First-principles data

crystal & space group & case & method & cleaving energy [J/m2] \\
\hline
SbVSe$_4$ & #10 & 2D slab, number of layers: 1 & PBE+D3(BJ) & 0.50 \\
MoSe2 & P21/m & sheet, 2 layers & PBE+D3(BJ) & 0.53 \\
TiS2 & P-3m1 & sheet, 2 layers & PBE+D3(BJ) & 0.55 \\
bulk Janus 3R-MoSSe & - & 2D slab, number of layers: 1 & rev-vdW-DF2 & 0.48 \\
2H-lead diiodide & #164 & 2D slab, number of layers: 1 & PET-MAD-S 1.6+D3(BJ) (machine-learned potential) & 0.18 \\
ordered Sb$_2$S$_{1.5}$Se$_{1.5}$ & #26 & 2D slab, number of layers: 1 & MACE-MPA-0+D3(BJ) (machine-learned potential) & 0.59 \\
Bi2Sb2SeTe5 & Pm & sheet, 2 layers & PBE+D3(BJ) & 0.43 \\
ScSbTe$_3$ & #10 & 2D slab, 3L & PET-OMAD-S+D3(BJ) (machine-learned potential) & 0.66 \\
β-indium(II) selenide & - & 2D slab, 2L & MACE-MPA-0+D3(BJ) (machine-learned potential) & 0.29 \\
antimonselite (antimony(III) selenide) & - & 2D slab, number of layers: 1 & PET-OMat-S+D3(BJ) (machine-learned potential) & 0.53 \\
rhombohedral graphite (carbon) & - & 2D slab, 4L & r²SCAN+rVV10 & 0.41 \\
AgPb$_4$O$_4$Cl & #85 & 2D slab, number of layers: 1 & rev-vdW-DF2 & 0.46 \\
CdGeBr$_6$ & #146 & 2D slab, number of layers: 1 & SevenNet-0+D3(BJ) (machine-learned potential) & 0.15 \\
ordered W$_{0.5}$Mo$_{0.5}$O$_2$ & #8 & 2D slab, 3L & CHGNet 0.3.0+D3(BJ) (machine-learned potential) & 0.63 \\
GaTeCl & #58 & 2D slab, 3L & SevenNet-l3i5+D3(BJ) (machine-learned potential) & 0.23 \\
PbZnO$_2$ & #99 & 2D slab, 4L & r²SCAN+rVV10 & 0.50 \\
Cd$_2$SbPS$_6$ & #8 & 2D slab, number of layers: 1 & PBE+D3 & 0.30 \\
ordered InTe$_{0.5}$Se$_{0.5}$ & #8 & 2D slab, 2L & PET-OMat-S+D3(BJ) (machine-learned potential) & 0.31 \\
tolbachite (copper dichloride) & #12 & 2D slab, 2L & PBE+D3(BJ) & 0.22 \\
PtNiSe$_2$ & #160 & 2D slab, 2L & PBE+D3(BJ) & 0.87 \\
SnPtSSe$_3$ & #6 & 2D slab, 4L & PBE+D3(BJ) & 0.52 \\
HfPtS$_4$ & #12 & 2D slab, 2L & PBE+D3(BJ) & 0.31 \\
antimony orthophosphate & #11 & 2D slab, 2L & PBE+D3(BJ) & 0.58 \\
α-argentic fluoride & - & 2D slab, number of layers: 1 & PBE+D3(BJ) & 0.55 \\
CdI2-type stannic selenide & - & 2D slab, 4L & PBE+D3(BJ) & 0.37 \\
Ge2SSe & Pmc21 & sheet, 2 layers & rev-vdW-DF2 & 0.51 \\
HfZr$_2$Se$_5$Te & #8 & 2D slab, 2L & PBE+D3(BJ) & 0.47 \\
rhombohedral chromic bromide & - & 2D slab, number of layers: 1 & vdW-DF2 & 0.28 \\
Sc$_2$Ge$_2$S$_5$ & #164 & 2D slab, number of layers: 1 & DFT (LDA) & 0.22 \\
bismuth tellurium iodide & #186 & 2D slab, number of layers: 1 & PET-OMat-S+D3(BJ) (machine-learned potential) & 0.28 \\
yttrium monochloride & #166 & 2D slab, number of layers: 1 & PBE+D3(BJ) & 0.24 \\
ReSTe & #160 & 2D slab, 3L & r²SCAN+rVV10+SOC & 0.45 \\